Ti replacing Sb (site 2 of 3) in BiSb<sub>3</sub>Te<sub>6</sub> (Cm, no. 8) (substituted fraction x = 1/9) was studied in DFT-LDA, where its net spin moment of the cell equals 0.969 μB and its largest spin moment on one atom equals 0.626 μB.